DFT results

According to GGA-PBE, orthorhombic CSi2O6 [C222, #21] has a volume of 11.8 Å3/atom.

At the GGA-PBEsol level, rhombohedral ordered GeS0.5Se0.5 [R-3m, #166] shows a volume of 20.2 Å3/atom.